Formula	Functional	Length of the reacting Ti–C bond in the first reactant [angstrom]	Mayer bond order (MBO) of the reactive Ti–C bond in the first reactant	net charge on the Ti atom in reactant 1 by Hirshfeld partitioning [e]	Length of the reacting H–Si bond in the second reactant [angstrom]	MBO of the reacting H–Si bond in reactant 2
the gas-phase silylation Ti(CH3)2Cp2 + SiH4 → Ti(SiH3)(CH3)Cp2 + CH4	ωB97X-D3(BJ)	2.14	1.11	0.34	1.48	0.96